{"formula": "amorphous InGaZnO₄ cooled from the melt at 3 K/ps", "case": "O atom (bonded to 1 In, 1 Ga and 2 Zn; 3.51 Å from the defect) at an O vacancy (charge 0; the missing O was bonded to 2 Ga and 2 Zn; nearest metals Ga at 1.5 Å, Zn at 1.8 Å, Zn at 1.9 Å, Ga at 2.4 Å and Zn at 3.5 Å)", "xc": "HSE06 on r2SCAN geometries", "remark": "such values missed their lab check; a learned potential made the glass", "¹⁷O quadrupolar coupling constant C_Q [MHz]": 2.79}